| Formula | System | Functional | Remark | Result |
|---|---|---|---|---|
| amorphous phase of In-Ga-Zn-O with 3:1:1 cation stoichiometry | Zn atom (bonded to 3 O; to 4 O without the defect; 3.50 Å from the defect) at an O vacancy holding one H (charge -1; as H on metal; the missing O was bonded to 2 In and 1 Zn; nearest metals Ga at 1.1 Å, Zn at 1.8 Å, Zn at 2.0 Å, In at 3.3 Å and Zn at 3.4 Å) | LAK on r2SCAN geometries | such values missed their lab check; a learned potential made the glass; it may ionize in a larger cell; metals trap two of the electrons, and in HSE06 such forms are almost never as stable as charge +1 | ⁶⁷Zn quadrupolar coupling constant C_Q 50.0 MHz |
| Ru(0001)-(2×2) with 0.25 ML of O in hcp sites | Si atom (bonded to 4 C) of intact adsorbed SiMe4, at a coverage of 0.99/nm² | PBEsol ΔSCF on r2SCAN+rVV10 geometries | not checked against measurements; the hole is probably overscreened in this small cell | core-level Si 2p3/2 binding-energy shift (relative to Si bonded to 4 C in gaseous SiMe4, after adding the adsorbate-free surface's work function) -0.49 eV |